La3PtCu (space group C2/m), (010) surface, 8.1 Å film
functional: DFT (PBEsol)
E_vac − EF: 3.00 eV